In₂GaTe₃ [Immm, no. 71] was studied in DFT (r2SCAN), where its formation energy equals -0.33 eV atom⁻¹.